According to HSE06, the (11-20) facet of CaGeSeO6 (space group P312) (film 7.3 angstroms in thickness) has a conduction band minimum below the vacuum level of 4.2 eV.